PET-MAD-S 1.6 (machine-learned potential) run on B3Al3PSb5 (P3m1) finished: formation energy per atom = 0.10 eV/atom
PW91 run on BaSrTi2O6 (P4/mmm) finished: formation energy per atom = -3.33 eV/atom